{"compound": "rhombohedral Ta3TiVC5", "space_group": "R3m", "system": "neutral Va_{Ta} defect (site 2 of 3), 40-atom simulation cell, with respect to the elemental phases", "method": "PET-OMat-S (machine-learned potential)", "ΔEf [eV]": 5.08}
{"compound": "ZrTi2SnSe8", "system": "neutral v_{Se} defect (next to 1 Sn and 2 Ti) in a sheet, 24-atom simulation cell, with respect to the elemental phases", "method": "LAK", "remark": "doubtful: it includes the strain energy of another functional's geometry", "ΔEf [eV]": 0.85}
{"compound": "tetragonal Ca2AgGa6Sn", "space_group": "P-4m2", "system": "neutral Ga_{i} defect, 30-atom simulation cell, with respect to the elemental phases", "method": "SevenNet-0 (machine-learned potential)", "ΔEf [eV]": 0.70}
{"compound": "monoclinic InAl2N3", "space_group": "Cc", "system": "neutral v_{N} defect (site 2 of 3), 36-atom simulation cell, with respect to the elemental phases", "method": "GGA-PBEsol", "ΔEf [eV]": 4.22}